[r2SCAN ΔSCF on r2SCAN+rVV10 geometries] clean p(2×2)-reconstructed Si0.5Ge0.5(100) surface with asymmetric dimers, Mo atom (bonded to 2 O and 2 Cl, and to Ge of the surface) of intact adsorbed MoO2Cl2, coverage 0.82 per nm² (remark: not checked against measurements; one random arrangement of the alloy; at best metastable, as a reacted form is lower; less sure, as electrons probably drifted into a level that the hole pulls down; less sure for a transition metal in a compound): Mo 3d5/2 core-level shift (CLS) referenced to Mo with 2 O and 2 Cl neighbors in the free MoO2Cl2 molecule = -4.16 eV, ΔBE_final(Mo 3d5/2) (screening term, vs Mo bonded to 2 O and 2 Cl in gas-phase MoO2Cl2) = -3.74 eV
[r2SCAN ΔSCF on r2SCAN+rVV10 geometries] α-cristobalite SiO2(101) with 2.4 OSiMe3 and 2.4 OH per nm², Mo atom (in a molecule with no bond to the surface; bonded to 4 N) of intact adsorbed Mo(NtBu)2(NMe2)2, coverage 0.61 per nm² (remark: not checked against measurements; one of several forms of this termination; less sure for a transition metal in a compound): core-level Mo 3d5/2 binding-energy shift (relative to Mo bonded to 4 N in gaseous Mo(NtBu)2(NMe2)2) = -0.63 eV, initial-state part of the Mo 3d5/2 shift (relative to Mo bonded to 4 N in gaseous Mo(NtBu)2(NMe2)2) = -0.04 eV, final-state (screening) part of the Mo 3d5/2 shift (relative to Mo bonded to 4 N in gaseous Mo(NtBu)2(NMe2)2) = -0.59 eV